Computed values

Task: estimate the DD-RSH-CAM result for Cd on Be's site in wurtzite BeO in P63mc.
Answer: minimum Cd–O interatomic distance in charge state -1 2.10 Å, Cd displacement from the ideal lattice site, charge state -1 0.07 Å, minimum Cd–O interatomic distance in charge state -2 2.17 Å and Cd displacement from the ideal lattice site, charge state -2 0.11 Å